Computed values

LaBaGe2 in Cmcm was studied in r²SCAN, where its avg. Bader charge (Ba) equals 1.06 e, its avg. Bader charge (La) equals 1.14 e and its avg. Bader charge (Ge) equals -1.10 e.
Within r²SCAN+rVV10, Ba2ScPuS6 in P21/c is found to have an avg. Bader charge (Ba) of 1.52 e, an avg. Bader charge (Sc) of 1.87 e, an avg. Bader charge (Pu) of 1.95 e and an avg. Bader charge (S) of -1.14 e.
chalcopyrite SnBeN2 was studied in r²SCAN, where its avg. Bader charge (Be) equals 1.73 e, its avg. Bader charge (Sn) equals 1.95 e and its avg. Bader charge (N) equals -1.84 e.
BiSr2Cs2Sb in P4mm was studied in r²SCAN+rVV10, where its avg. Bader charge (Cs) equals 0.69 e, its avg. Bader charge (Sr) equals 1.33 e, its avg. Bader charge (Bi) equals -2.00 e and its avg. Bader charge (Sb) equals -2.05 e.
Within r²SCAN, Sn3V4Nb2C3 in C2/c is found to have an avg. Bader charge (Nb) of 1.34 e, an avg. Bader charge (V) of 1.21 e, an avg. Bader charge (Sn) of -0.64 e and an avg. Bader charge (C) of -1.87 e.
TiMnAs2 in P-3m1 was studied in r²SCAN, where its avg. Bader charge (Ti) equals 1.46 e, its avg. Bader charge (Mn) equals 0.91 e and its avg. Bader charge (As) equals -1.18 e.
Y3Ni3Ga in Cmcm was studied in r²SCAN, where its avg. Bader charge (Y) equals 1.49 e, its avg. Bader charge (Ni) equals -1.25 e and its avg. Bader charge (Ga) equals -0.71 e.
Within r²SCAN+rVV10, Mg4Bi3 in I-43d is found to have an avg. Bader charge (Mg) of 1.52 e and an avg. Bader charge (Bi) of -2.03 e.
Within r²SCAN, In2Zn9Ca in R-3m is found to have an avg. Bader charge (Ca) of 1.35 e, an avg. Bader charge (Zn) of -0.17 e and an avg. Bader charge (In) of 0.07 e.
VF4 in Cmmm was studied in r²SCAN+U+rVV10, where its avg. Bader charge (V) equals 2.41 e and its avg. Bader charge (F) equals -0.60 e.
TaAl2Sr3O9 in P-3m1 was studied in r²SCAN, where its avg. Bader charge (Sr) equals 1.62 e, its avg. Bader charge (Al) equals 2.60 e, its avg. Bader charge (Ta) equals 2.97 e and its avg. Bader charge (O) equals -1.45 e.
Within r²SCAN, ScLa2TlO6 in P21/c is found to have an avg. Bader charge (Tl) of 1.57 e, an avg. Bader charge (La) of 2.15 e, an avg. Bader charge (Sc) of 2.08 e and an avg. Bader charge (O) of -1.32 e.
AuKSe in Cmcm was studied in r²SCAN+rVV10, where its avg. Bader charge (K) equals 0.81 e, its avg. Bader charge (Au) equals -0.17 e and its avg. Bader charge (Se) equals -0.64 e.
Within r²SCAN, Sc4Co3In in P4/mmm is found to have an avg. Bader charge (Sc) of 1.42 e, an avg. Bader charge (Co) of -1.53 e and an avg. Bader charge (In) of -1.08 e.
Within r²SCAN+rVV10, AlSiS in R-3m is found to have an avg. Bader charge (Al) of 2.16 e, an avg. Bader charge (Si) of -0.59 e and an avg. Bader charge (S) of -1.57 e.
Rh6MgGe3P in P-6m2 was studied in r²SCAN, where its avg. Bader charge (Mg) equals 1.65 e, its avg. Bader charge (Rh) equals -0.38 e, its avg. Bader charge (Ge) equals 0.22 e and its avg. Bader charge (P) equals -0.04 e.
Within r²SCAN, AgZnAl in Imm2 is found to have an avg. Bader charge (Ag) of -0.83 e, an avg. Bader charge (Zn) of -0.14 e and an avg. Bader charge (Al) of 0.97 e.
Within r²SCAN+rVV10, AgHg2GaTe4 in I-42m is found to have an avg. Bader charge (Ag) of 0.15 e, an avg. Bader charge (Hg) of 0.17 e, an avg. Bader charge (Ga) of 0.71 e and an avg. Bader charge (Te) of -0.30 e.
GaCaBa in P4/nmm was studied in r²SCAN, where its avg. Bader charge (Ba) equals 1.06 e, its avg. Bader charge (Ca) equals 1.21 e and its avg. Bader charge (Ga) equals -2.26 e.
Within r²SCAN, SnCuLa3S7 in P63 is found to have an avg. Bader charge (La) of 1.95 e, an avg. Bader charge (Cu) of 0.40 e, an avg. Bader charge (Sn) of 1.60 e and an avg. Bader charge (S) of -1.12 e.
GeB2S4 in Cccm was studied in r²SCAN, where its avg. Bader charge (Ge) equals 0.98 e, its avg. Bader charge (B) equals 1.64 e and its avg. Bader charge (S) equals -1.07 e.
OsSr2H6 in Fm-3m was studied in r²SCAN, where its avg. Bader charge (Sr) equals 1.51 e, its avg. Bader charge (Os) equals -0.01 e and its avg. Bader charge (H) equals -0.50 e.
Within r²SCAN, AlGaAu2Sr in P4/nmm is found to have an avg. Bader charge (Sr) of 1.43 e, an avg. Bader charge (Au) of -1.67 e, an avg. Bader charge (Ga) of 0.28 e and an avg. Bader charge (Al) of 1.63 e.
In3Ga2Sn4 in C2/c was studied in r²SCAN, where its avg. Bader charge (In) equals 0.17 e, its avg. Bader charge (Ga) equals -0.08 e and its avg. Bader charge (Sn) equals -0.09 e.